Calculated properties

NbPt6Sn (P4/mmm) by r2SCAN -> density of states N(E) averaged over approximately E_F ± 0.4 eV 0.572 states/eV per atom
cubic Ti3Sn (Pm-3m, no. 221), Pt at the Sn position, 25% Pt-doped by WC -> density of states N(E) averaged over approximately E_F ± 0.4 eV 1.329 states/eV per atom
Mn2CoPtNi8 (P2/m), neutral B interstitial, 24-atom cell by PBEsol -> density of states N(E) averaged over approximately E_F ± 0.4 eV 1.282 states/eV per atom, spin polarization ratio near the Fermi energy -0.91 %, total spin moment per cell 20.68 μ_B, maximum local spin moment 2.814 μ_B
orthorhombic AgSn5 (Fmmm, no. 69) by PBEsol -> density of states N(E) averaged over approximately E_F ± 0.4 eV 0.449 states/eV per atom
monoclinic TaMn2S6 (C2/m, no. 12) by HSE06 -> density of states N(E) averaged over approximately E_F ± 0.4 eV 0.255 states/eV per atom, spin polarization ratio near the Fermi energy 60.04 %, maximum local spin moment 3.516 μ_B
TiSn2TaS8, ultrathin sheet by PBEsol -> density of states N(E) averaged over approximately E_F ± 0.4 eV 0.231 states/eV per atom
tetragonal Mn2FeCo (I-4m2, no. 119), neutral Fe vacancy, 32-site supercell by PBEsol (remark: doubtful) -> density of states N(E) averaged over approximately E_F ± 0.4 eV 1.148 states/eV per atom, spin polarization ratio near the Fermi energy -1.16 %, total spin moment per cell 11.48 μ_B, maximum local spin moment 2.025 μ_B
tetragonal ZrVRh6 (P4/mmm, no. 123), W at the vanadium position, 1 in every 4 substituted by r2SCAN -> density of states N(E) averaged over approximately E_F ± 0.4 eV 0.679 states/eV per atom
U2RhC2 (I4/mmm), B substituting for C, 1 in 10 by r2SCAN -> density of states N(E) averaged over approximately E_F ± 0.4 eV 0.960 states/eV per atom, spin polarization ratio near the Fermi energy 67.20 %, total spin moment per cell 12.66 μ_B, maximum local spin moment 1.203 μ_B
trigonal HfNb2VN4 (P3m1, no. 156), neutral N self-interstitial, 32-site supercell by LAK -> density of states N(E) averaged over approximately E_F ± 0.4 eV 0.317 states/eV per atom
cubic HfIrCuAl (F-43m, no. 216) by PBEsol -> density of states N(E) averaged over approximately E_F ± 0.4 eV 0.553 states/eV per atom
rhombohedral Ag2NiO2 (R-3m, no. 166) by LDA -> density of states N(E) averaged over approximately E_F ± 0.4 eV 0.555 states/eV per atom, maximum local spin moment 0.207 μ_B